Calculations on MnV$_5$O$_{12}$ [Pm, no. 6] with r2SCANh yield a largest site-resolved magnetic moment of 2.67 μ_B and a magnetization of 0.54 T.
Calculations on the (010) face of BaBi$_3$O$_4$TeI [Pmn2$_1$, no. 31] (alt. termination) with r²SCAN yield an E$_{surf}$ of 0.47 J/m^2.
Calculations on K2CdSnTeSeS2 [Cc] with r2SCANh yield a calculated band gap of 1.26 eV.
With GGA-PBEsol, we obtain for the (111) face of Cu$_3$Sn$_2$Si$_3$P$_6$ [I$\bar{4}$3m, no. 217] (remark: may be polar) an E$_{surf}$ of 1.02 J/m^2.
With r²SCAN, we obtain for KMgP7 [P212121] a net spin moment of 0.00 μB per atom.
With r²SCAN, we obtain for LuInN$_2$ [P3m1, no. 156] (temperature: 300) a lattice thermal conductivity κ$_L$ in the c direction at room temperature from the phonon BTE with the r2SCAN functional of 13.47 W/m-K.
Calculations on In$_2$PS [P$\bar{6}$m2, no. 187] with r²SCAN yield a net spin moment of 0.00 μB per atom.
Calculations on Hf$_4$ZrAl$_3$C$_7$ [P3m1, no. 156] with r²SCAN yield a cell volume per atom of 12.2 Å3/atom.
Calculations on the (10$\bar{1}$2) face of ordered Ba$_{0.5}$Ca$_{0.5}$Ag$_2$ [P6/mmm, no. 191] with r²SCAN yield an E$_{vac}$ − E$_F$ of 2.97 eV.
Calculations on Co$_2$Mn$_5$O$_8$ [P2$_1$, no. 4] (temperature: 300) with Boltzmann equation in PET-OMat, on a structure that the potential relaxed and DFT didn't yield an off-diagonal fraction κ$_{OD}$/κ$_L$ at room temperature (phonon Boltzmann transport, MLFF) of 11.93 %, a four-phonon scattering rate normalized to the total rate for heat-carrying phonons at room temperature (BTE with MLP force constants) of 8.1 %, a MFP below which phonons contribute 50% of κ$_{lat}$ at room temperature (ML potential, BTE) of 17.7 nm, a lattice contribution to the a-axis thermal conductivity at room temperature (MLFF + BTE) of 3.11 W/m-K, a lattice thermal conductivity along the b axis at room temperature from the Boltzmann transport equation with a machine-learning potential of 4.11 W/m-K and a c-axis phonon thermal conductivity κ$_{ph}$ at room temperature (Boltzmann transport equation, MLFF) of 2.72 W/m-K.
Calculations on the (11$\bar{1}$) face of TiV$_{11}$Ga$_3$Si [Cm, no. 8] with GGA-PBEsol yield an E$_{surf}$ of 2.37 J/m^2.
With Eliashberg theory (on r2SCAN's linear response, with PBEsol's spin-orbit correction), we obtain for La$_2$AuGe$_3$ [P$\bar{6}$m2, no. 187] (spin-orbit: if heavy) a ξ$_0$ (clean limit, r2SCAN + any SOC correction) of 87 nm, a spread of the SC gap Δ(k) over the FS (r2SCAN, incl. any SOC correction) of 77 % and a λ⟨ω²⟩ (r2SCAN, with any SOC correction) of 129 meV².
With r²SCAN, we obtain for ThMgSbN [P4/nmm, no. 129] a ρ of 7.25 g/cm^3, a decomposition energy (negative if stable) of -50 meV per atom and an E$_{coh}$ per atom of 5.06 eV per atom.
Calculations on wurtzite BAs [P63mc] (wavelength: 355, thickness: 2000, diameter: 50, bias: 3, gap: HSE06, bands: semilocal) with HSE06, with r2SCAN's spin-orbit correction yield a calculated absorber energy bandgap (E$_g$) in the photodiode of 1.66 eV.
Calculations on ThW$_6$S$_8$ [R$\bar{3}$, no. 148] with an independent-particle absorption spectrum (r2SCAN, shifted to HSE06's gap) yield a zero-frequency birefringence at the independent-particle level of 0.265, a polarization-dependent absorption edge shift of 0.00 eV, a long-wavelength refractive index (IPA) of 3.89, a high-frequency dielectric constant ε$_∞$ in the independent-particle approximation of 15.14, a theoretical maximum solar cell efficiency for a film 100 nm thick of 26.8 % and a calculated energy of the absorption threshold above the fundamental gap of 0.14 eV.
With a learned potential, harmonic, on a structure that the potential relaxed and DFT didn't, we obtain for SrNi$_9$ [P$\bar{3}$, no. 147] (element: Sr) a lowest zone-center optical phonon frequency (MLIP, imaginary shown as negative) of -16 cm^-1, a maximum phonon frequency at Γ from a machine-learned interatomic potential (no NAC) of 300 cm^-1, a minimum phonon frequency over cell-doubling q-points with a machine-learned interatomic potential (negative values denote imaginary frequencies) of -15 cm^-1, a wavenumber of the largest imaginary mode from a machine-learned force field (written as negative, 0 if absent) of -16 cm^-1 and a phonon ω$_{max}$ (MLIP) of 307 cm^-1.
Calculations on BaTaNbO$_6$ [P$\bar{3}$, no. 147] with r2SCANh yield a net spin moment of 0.00 μB per atom.
Calculations on the (14$\bar{5}$0) face of Zn$_3$TeO$_6$ [R$\bar{3}$, no. 148] with r²SCAN yield an E$_{surf}$ of 1.03 J/m^2.
Calculations on VCrAlGe [F$\bar{4}$3m, no. 216] with r²SCAN yield a ρ of 5.71 g/cm^3, a decomposition energy (negative if stable) of 167 meV per atom, an E$_{coh}$ per atom of 4.02 eV per atom and a N(E$_F$) of 0.36 per eV per atom.
With r2SCAN with spin-orbit coupling, we obtain for LaSb$_3$Te$_6$ [R3m, no. 160] a r²SCAN band gap including spin–orbit coupling of 0.00 eV.
Calculations on Ca3Sb2 [P-3m1] (temperature: 900, bands: hse06, carriers: holes, doping: 19) with r2SCAN's bands fitted to HSE06's (with spin-orbit coupling) yield a HSE06+SOC band gap of the bands used of 1.40 eV.
Calculations on the (110) face of VW$_2$Si$_6$ [I4/mmm, no. 139] with r²SCAN yield an E$_{surf}$ of 2.38 J/m^2.
With r2SCAN with the gap of HSE06, with independent particles, we obtain for ordered AgZnGe$_{0.5}$Si$_{0.5}$Te$_3$ [P2$_1$, no. 4] a n$_{max}$ at 1550 nm of 3.10.
Calculations on Nb2TcSe (niobium technetium selenide) [P4/nmm] with r²SCAN yield a decomposition energy (negative if stable) of 201 meV per atom.